Simulation summary

[harmonic transition-state theory on r2SCAN+rVV10//rev-vdW-DF2] the reaction Ru(acac)2(CO)2* → Ru(CH3C(O)CHC(CH2)O)(acac)(CO)2* + H* on Ru(0001) precovered with 1.3 acac per nm², 1.59 nm² cell, acac: acetylacetonate (remark: the same calculation in rev-vdW-DF2 missed its lab check on clean surfaces' barriers; the barrier may be too high, as the path starts above the reactants' lowest state; any barrier to entering the layer is left out; may be too fast, as any rise to the separated fragments isn't counted): log10(s_r) at 300 °C, with s_r the reactive sticking coefficient without blocking by the layer = 0.0
[harmonic transition-state theory on r2SCAN+rVV10//rev-vdW-DF2] the reaction HCOOH* → COOH* + H* on Mo(110) precovered with 5.3 Br per nm², 1.12 nm² cell (remark: the same calculation in rev-vdW-DF2 missed its lab check on clean surfaces' barriers; the barrier may be too high, as the path starts above the reactants' lowest state; the layer rearranges into a higher form than its reference, and a lower one may exist; any barrier to entering the layer is left out): log10(s_r) at 300 °C, with s_r the reactive sticking coefficient without blocking by the layer = 0.0
[harmonic transition-state theory on RPBE//rev-vdW-DF2] reaction Rh(acac)3* → Rh(acac)2* + acac* on Rh(111) precovered with 2.5 CH3 per nm², 1.57 nm² cell, acac: acetylacetonate (remark: the layer rearranges into a higher form than its reference, and a lower one may exist; the search may have missed a lower arrangement of the layer; any barrier to entering the layer is left out; DFT didn't follow the whole path; the saddle is mainly another motion than the bond's breaking; may be too fast, as any rise to the separated fragments isn't counted): log10(s_r) at 300 °C, with s_r the reactive sticking coefficient without blocking by the layer = -33.1
[harmonic transition-state theory on optB88-vdW//rev-vdW-DF2] the reaction Ir(EtCp)(cod)* → Ir(cyclo[C(CHCH3)CHCHCHCH])(cod)* + H* on Ir(111) precovered with 0.6 (EtCp) per nm², 1.61 nm² cell, cod: 1,5-cyclooctadiene (remark: the same calculation in rev-vdW-DF2 missed its lab check on clean surfaces' barriers; any barrier to entering the layer is left out; may be too fast, as any rise to the separated fragments isn't counted): log10(s_r) at 300 °C, with s_r the reactive sticking coefficient without blocking by the layer = -0.3